DFT results

Calculations on the reaction NH2* + MeSH → SMe* + NH3 (MeSH = methanethiol) on amorphous Si3N4 with 4.3×10¹⁴ cm⁻² NH2 and 4.3×10¹⁴ cm⁻² NH (1.16 nm² slab cell, gas phase at 10 Pa) with transition-state theory on r2SCAN+rVV10 (remark: this method missed its lab check on sticking probabilities; its edge-sharing tetrahedra may be unusually reactive; one patch of a glass that a learned potential made; the slab has a lower form) yield a lg(r_net / s⁻¹) per site, competing pathways excluded, T = 150 °C of -7.5, a lg(r_net / s⁻¹) per site, competing pathways excluded, T = 250 °C of -6.1, a lg(r_net / s⁻¹) per site, competing pathways excluded, T = 350 °C of -5.1 and a lg(r_net / s⁻¹) per site, competing pathways excluded, T = 450 °C of -4.3.
With scalar-relativistic r2SCAN, we obtain for an isolated O⁰–Ti⁰ atom pair (lowest electronic state found, unrestricted calculation) a total spin squared ⟨S²⟩ at an interatomic distance of 0.125 Å of 0.00, a total spin squared ⟨S²⟩ at an interatomic distance of 0.15 Å of 0.00, a total spin squared ⟨S²⟩ at an interatomic distance of 0.2 Å of 0.00, a total spin squared ⟨S²⟩ at an interatomic distance of 0.25 Å of 0.00, a total spin squared ⟨S²⟩ at an interatomic distance of 0.3 Å of 0.00 and a total spin squared ⟨S²⟩ at an interatomic distance of 0.35 Å of 0.00.
Calculations on an isolated Mn⁰–Cd⁰ atom pair (lowest state found, classical two-body scattering using the repulsive portion of V(R), COM collision energy) with scalar-relativistic Hartree-Fock (remark: not checked against measurements) yield a σm at 100 eV of 4.50 Å², a σm at 300 eV of 2.65 Å², a σm at 1000 eV of 1.41 Å² and a σm at 3000 eV of 0.754 Å².
Calculations on a free-standing (001) film of 2 cation layers cut from polar orthorhombic (Pca21) HfO2 (polar axis c, with 1 × (OH⁻ added on the positive face and H⁺ added on the negative face) per 26 Å² cell) with r2SCAN+rVV10 (remark: not checked against measurements) yield an ECN of cation layer 1 from the P+ surface of 5.4 and an ECN of cation layer 2 from the P+ surface of 5.7.
With a mean-field microkinetic model on RPBE//rev-vdW-DF2 (worse than guessing on published processes), we obtain for thermal ALD of Ru on Ru(10-15) from Ru(CH2CHCHCH2)(PhEt), then HCOOH (doses: 10 Pa for 2 s then 100 Pa for 10 s, with 5 s purges, PhEt: ethylbenzene) (remark: this model missed its lab check; every site acts as a step edge in the model; the precursor already loosens a ligand as it lands; the model has no sink for the precursor's carbon, so any that stays limits growth; unlimited, CVD-like growth from an endless supply of gas) a net number of Ru atoms deposited per unit area per cycle at 300 °C of 48 atoms/nm² and a net number of Ru atoms deposited per unit area per cycle at 400 °C of 630 atoms/nm².
With scalar-relativistic CCSD(T), we obtain for an isolated Ag⁰–Lu⁰ atom pair (lowest state identified, atoms colliding head-on, vs. initial relative kinetic energy) (remark: not checked against measurements) a minimum internuclear distance at a collision energy of 1 eV of 2.022 Å, a minimum internuclear distance at a collision energy of 3 eV of 1.904 Å, a minimum internuclear distance at a collision energy of 10 eV of 1.691 Å, a minimum internuclear distance at a collision energy of 30 eV of 1.455 Å, a minimum internuclear distance at a collision energy of 100 eV of 1.181 Å and a minimum internuclear distance at a collision energy of 300 eV of 0.948 Å.
With HISS, we obtain for a substitutional N impurity at the O site (N_{O}) in zincite (ZnO) (spin-polarized, total moment 2 μB at charge state +3 and 1 μB at charge state +2) (remark: one charge is never the lowest (negative U); this method missed its lab check) a triple donor level (3+/2+) above Ev of 1.32 eV and a triple donor level (3+/2+) below Ec of 2.14 eV.
With HSE06 hybrid DFT, we obtain for an oxygen divacancy (V_{O}–V_{O}) in monoclinic Ga2O3 (at O sites with 3 Ga neighbors (average 1.91 Å) and 3 Ga neighbors (average 1.87 Å), spin moment 0 μB in the +2 charge state and 1 μB in the +1 charge state) (remark: one charge is never the lowest (negative U); the host also self-traps holes; such barriers missed their lab check, and real ones can be far lower) a classical hole-capture energy barrier from the crossing of the configuration-coordinate curves, initial charge +1 of 1.24 eV.
With r2SCAN meta-GGA, we obtain for an O atom (neighbours Ga at 1.89 Å (which has 4 O), Ga at 1.91 Å (4 O), Ga at 1.98 Å (4 O); 1.68 Å from the defect) at an O vacancy (charge +2; the missing O was bonded to 1 In and 2 Ga; nearest metals Ga at 1.6 Å, Ga at 2.1 Å, In at 2.3 Å, In at 3.3 Å and Zn at 3.6 Å) in amorphous phase of InGaZnO4 (270 K/ps quench) (remark: such values missed their lab check; a learned potential made the glass; includes a lasting rearrangement of the glass) a ¹⁷O NMR quadrupolar coupling parameter C_Q of 6.28 MHz and an EFG asymmetry parameter η of 0.49.
Calculations on the EI fragmentation SeO2(OH)2 + e⁻ → [OH]⁺ + SeO2(OH) + 2e⁻ (gas phase) with r2SCAN-D4//ωB97X-D3(BJ) (remark: not checked against measurements) yield a minimum energy thermochemically required for the reaction at 0 K of 15.56 eV.
Calculations on a substitutional S impurity at the O site (S_{O}) in MgO (magnesium oxide) (Fm-3m) (charge 0, atom: O with 6 Mg at 1.97 to 2.13 Å, 4.2 Å from the defect) with HSE06 ΔSCF on r2SCAN geometries (remark: such values missed their lab check) yield a binding-energy shift of the O 1s photoemission peak from its position in the defect-free material of 0.17 eV.
With PBEsol + Kubo-Greenwood, we obtain for randomly placed Sc vacancies in Al3Sc (Pm-3m) (5.8 per 100 lattice sites, or 23% of the Sc sites, atoms at rest, averaged over directions) (remark: not checked against measurements) a ρ0 of 58.8 μΩ·cm and a specific residual resistivity of the defects ρ0/c of 10 μΩ cm per % of sites.
Calculations on a Ga atom (bonded to 4 O at 1.84 to 1.93 Å) in amorphous In-Ga oxide (In:Ga = 3:1) (defect-free, quenched sample 4) with LAK on r2SCAN geometries (remark: such values missed their lab check; a learned potential made the glass; the sign means little, as η is near 1) yield a NQCC C_Q for Ga-71 of 13.6 MHz.
With RPBE//rev-vdW-DF2, we obtain for CH3CH2OH* dissociation to CH3CHOH* + H* at the (110) surface of tungsten an activation energy (Ea) relative to the adsorbed reactant state of 0.86 eV and an ETS relative to the gas-phase reactant of 0.59 eV.
Calculations on the loss of Br⁻ from CHBrI on gas-phase electron attachment to leave neutral CHI with PBE0-D3(BJ)//ωB97X-D3(BJ) (remark: not checked against measurements; a ground state's spin is unsure) yield a minimum energy thermochemically required for the reaction at 0 K of 0.07 eV.
With r2SCAN meta-GGA, we obtain for the 56° (-7 -3 2)/(-3 -1 6) asymmetric grain boundary in θ-CuAl2 (remark: not checked against measurements) an EGB of 0.41 J m-2.